Within r²SCAN ΔSCF on r²SCAN+rVV10 geometries, a Zr atom (in Br3Zr; bonded to 3 Br, and to 3 O of the surface) of the adsorbed product of the step O-H* + ZrBr4 → O-ZrBr3* + HBr on (-111)-oriented monoclinic ZrO2 after surface hydroxylation (4.5 × 10¹⁴ OH/cm² in bridging sites) (surface coverage 0.75 nm⁻²) (remark: its lab check passed, but had no case like this; its calibration, in a metal, may not carry over; the product may have lower forms; less sure for a transition metal in a compound) is found to have a binding energy E_b of the zirconium 3d5/2 level with respect to the vacuum level of the surface without adsorbates (calibrated to one measured line) of 186.44 eV.